formula; space group; system; functional; Θ_D (elastic) [K]
monoclinic Co3Ni2Si10; C2/m; -; GGA-PBEsol; 578.5
cubic NbP; Fm-3m; -; PET-OMAD-S (machine-learned potential); 372.5
tetragonal CoFePt6; P4mm; -; SevenNet-l3i5 (machine-learned potential); 300.0
tetragonal GaIn2N3; I4/mmm; on the lattice of Sc2GaN3; GGA-PBEsol; 605.2